Simulation summary

According to DFT (LDA), PbSiP2 [P3m1] (at a pressure of 8 GPa) has a wavenumber of the lowest-lying optical phonon at the Brillouin zone centre (negative if imaginary) of -31.59 cm-1. At the DFT-PBE level, Ga2AlPAs2 [P3m1] (under biaxial strain of +1% in the (0001) plane, other dimensions fixed) shows a wavenumber of the lowest-lying optical phonon at the Brillouin zone centre (negative if imaginary) of 60.80 cm-1. At the DFT-PBEsol level, stannite Cu2HgGeS4 (ε_biax = +0.75% in the (001) plane) shows a wavenumber of the lowest-lying optical phonon at the Brillouin zone centre (negative if imaginary) of 44.31 cm-1. According to r2SCAN+rVV10, graphite (C) [P6_3/mmc] (ε_biax = -1% in the (0001) plane) has a wavenumber of the lowest-lying optical phonon at the Brillouin zone centre (negative if imaginary) of 48.67 cm-1. According to PET-OMat-S (machine-learned potential), LaNi2SnSi [I4mm] has a wavenumber of the lowest-lying optical phonon at the Brillouin zone centre (negative if imaginary) of 26.92 cm-1. At the MACE-MPA-0 (machine-learned potential) level, NaAgI2O6 [Pc] (remark: doubtful: it relaxed to a cell whose proportions differ from the given one's by over 8%) shows a wavenumber of the lowest-lying optical phonon at the Brillouin zone centre (negative if imaginary) of 24.97 cm-1. According to PET-OMat-S (machine-learned potential), NbP [P-6m2] has a wavenumber of the lowest-lying optical phonon at the Brillouin zone centre (negative if imaginary) of 341.1 cm-1. According to SevenNet-0 (machine-learned potential), HfNbO4 [I4_1/amd] has a wavenumber of the lowest-lying optical phonon at the Brillouin zone centre (negative if imaginary) of -159.7 cm-1.